DFT results

TiSnO4 (Cmmm) by r²SCAN → rigidity modulus 109 GPa, Young's modulus 280 GPa
rhombohedral Au1 Ga4 Pd3 (No. 146) by r²SCAN → rigidity modulus 55 GPa, Young's modulus 146 GPa
monoclinic Ca2 Ni1 O6 Te1 (No. 14) by r2SCAN+U+rVV10 → rigidity modulus 75 GPa, Young's modulus 194 GPa
TlSe-type TlInS₂ (No. 140) by r²SCAN → rigidity modulus 13 GPa, Young's modulus 34 GPa
rhombohedral Cr1 F6 In3 (No. 148) by r2SCAN+U → rigidity modulus 9 GPa, Young's modulus 24 GPa
tetragonal Ag1 Hg1 Mg1 (No. 107) by r²SCAN → rigidity modulus 22 GPa, Young's modulus 61 GPa
cubic Rh2 Si1 Zn1 (No. 225) by r²SCAN → rigidity modulus 73 GPa, Young's modulus 197 GPa
tetragonal In3 Ti5 (No. 123) by r²SCAN → rigidity modulus 45 GPa, Young's modulus 119 GPa